Computed values

Calculations on the recoil ejection of MoCl from the surface of Cl-modified Mo(110) (1.2 Cl nm⁻² added to the bare surface) (outward-normal kick to the whole MoCl group incl. shared ligands, 10 Mo-Mo and 2 Cl-Mo bonds to the surface, Mo 1.92 Å below the highest atom, 0.84 nm² cell, 0 K, single trajectory at 9.083 eV recoil) with r²SCAN molecular dynamics yield a net restoring force F acting on the recoiling MoCl at 155.69 fs of 1.26 eV/Å, a net restoring force F acting on the recoiling MoCl at 204.81 fs of 0.64 eV/Å and a net restoring force F acting on the recoiling MoCl at 276.26 fs of 0.22 eV/Å.